DFT results

CdTe [F-43m], In on Cd's site at the Cd core of the 30° Shockley partial, Burgers vector 1/6⟨112⟩, line along ⟨110⟩, glide plane (111), core structure: glide set, unreconstructed, one defect per 18.5 Å of line by r²SCAN → distance from In to its nearest atom (in the bulk, charge +1) 2.83 Å, Löwdin charge of In (in the bulk, charge +1) 0.19 e